formula  space group  case  method  remark  result
α-quartz silicon dioxide  P3₂21, #154  H-B pair (Hᵢ–B_Si), net spin moment: 1 μB for charge -1, 0 μB for charge -2  HSE06 + one-dimensional multiphonon theory  one charge is never the lowest (negative U); it has rearranged away from the named sites; the pair isn't bound at some charges; one vibration describes it poorly; the repulsion is overstated; depends on where the coupling is taken; such values missed their lab check badly, and real capture can be far faster  direct non-radiative multiphonon capture cross-section for electrons at 300 K, defect initially in charge state -1 1.7e-18 cm²; direct non-radiative multiphonon capture cross-section for electrons at 150 K, defect initially in charge state -1 6e-20 cm²; direct non-radiative multiphonon capture cross-section for electrons at 450 K, defect initially in charge state -1 8.6e-18 cm²; nonradiative electron capture coefficient at 300 K, direct multiphonon emission, for a center initially in charge state -1 2.9e-11 cm³/s; thermal activation energy of σn near 300 K, electron capture at q = -1 0.11 eV
O-site N dopant in low-density a-InGaZnO₄ (4.75 g/cc)  -  threefold O site in the pristine host with Ga at 1.84 Å and In at 2.04 and 2.11 Å, EF = EC, ½N₂ and ½O₂ as references  HSE  a learned potential made the glass; not checked against measurements, and a related check on crystals missed; one site in one model  energy of formation for charge state +1 6.33 eV; energy of formation for charge state -1 4.05 eV